{"compound": "HfZrAu4Cu2Zn4", "space_group": "#12", "method": "DFT (PBEsol)", "volume per atom [A^3/atom]": 16.0}
{"compound": "Li3Sb", "space_group": "Fm-3m", "method": "WC", "remark": "doubtful: it includes the strain energy of another functional's geometry", "heat of formation [eV atom⁻¹]": -0.66}
{"compound": "In4Se3S", "space_group": "#160", "system": "-1% uniaxial strain along [11-20]", "method": "MACE-MPA-0+D3(BJ) (machine-learned potential)", "strain energy [meV atom⁻¹]": 0.549, "uniaxial stress (tension positive) [GPa]": -0.597}
{"compound": "VS2 (vanadium disulfide)", "space_group": "#166", "system": "on the lattice of TaS2", "method": "DFT-LDA", "DOS within ~0.2 eV of E_F [states/eV per atom]": 0.607, "mean Fermi speed [10⁵ m/s]": 1.706, "spin polarisation near the Fermi level [%]": 32.16, "maximum site-projected spin moment [μ_B]": 0.877}
{"compound": "B5As2Sb3", "space_group": "#44", "method": "r2SCAN meta-GGA", "heat of formation [eV atom⁻¹]": 0.19}
{"compound": "Ca2CdO3", "space_group": "Immm", "method": "r²SCAN+D3(BJ)-ATM", "remark": "without LO-TO splitting", "highest Γ-point phonon frequency [1/cm]": 748}
{"compound": "MnAu5", "space_group": "#189", "method": "DFT (PBEsol)", "lowest q = 0 optical phonon frequency ν_opt (minus sign if imaginary) [1/cm]": 52.90}
{"compound": "TiV3C2P2", "space_group": "#156", "method": "DFT (PBEsol)", "C33 [GPa]": 412.6, "C44 [GPa]": 226.5, "Voigt-Reuss-Hill Poisson ratio ν_VRH": 0.220, "polycrystalline longitudinal sound velocity [km/s]": 9.123, "transverse elastic wave velocity in the polycrystal [km/s]": 5.464, "θ_D from the mean sound velocity [K]": 806.8}